{"compound": "unsupported (111) nanosheet comprising 5 cationic layers of m-HfO2 (P21/c)", "system": "49 Å² surface cell, each side modified by 1 × (−3 O, +2 N)", "method": "r²SCAN+rVV10", "remark": "not checked against measurements", "surface stress f along the 7.26 Å cell axis (f > 0 for tension) [N/m]": 4.87, "surface stress τ transverse to the 7.26 Å unit-cell edge (τ > 0 tensile) [N/m]": 0.54, "shear surface stress along the 7.26 Å cell edge (absolute value) [N/m]": 0.26}